Simulation summary

Q: What does B3LYP-D4/C-PCM give for the first transition state in the aqueous cleavage of the Si-Si bond of SiHF2-SiH3 (a cluster model of silicon) by F⁻ with NH4⁺ (3 further explicit waters, etchant at 1 mol/L, its parts already together, associative path; at this point: Si-F forms and Si-O forms)?
A: The Si–Si_LG distance (LG: leaving group) is 2.345 Å and the absolute value of the imaginary frequency is 119 cm⁻¹.

Task: estimate the B3LYP-D4/C-PCM result for the first transition state in the aqueous cleavage of the Si-Si bond of SiH(OH)-SiH2 in the ring SiH(OH)(SiH2)5 (a cluster model of amorphous silicon) by water (3 further explicit waters, in pure water, direct path with no adduct; at this point: Si-O forms, Si-Si breaks and H transfer).
Answer: Si–Si_LG distance (LG: leaving group) 3.590 Å, absolute value of the imaginary frequency 39 cm⁻¹, incipient Si–O bond length 1.687 Å and entering group–reaction centre–leaving group angle 171 °

Task: estimate the B3LYP-D4/C-PCM result for the second transition state for aqueous HF2⁻ cleaving the Si-Si bond of the Si model cluster Si(SiH3)(OH)2-SiH3 (1 further explicit water, etchant at 1 mol/L, associative path; at this point: Si-Si breaks).
Answer: Si–Si_LG distance (LG: leaving group) 3.310 Å and absolute value of the imaginary frequency 61 cm⁻¹

Q: What does B3LYP-D4/C-PCM give for the second intermediate in the aqueous cleavage of the Si-Si bond of SiH2-Si on an edge of a ten-atom cage cut from silicon and capped with H, as on a (100) face (a cluster model of silicon) by OH⁻ with N(CH3)4⁺ (3 further explicit waters, etchant at 1 mol/L, its parts already together, associative path; at this point: with the bond broken and a new group on the center)?
A: The Si–Si_LG distance (LG: leaving group) is 4.255 Å, the Si-O bond length (entering group) is 1.667 Å and the angle between the newly bound group and the leaving group at the reaction center is 41 °.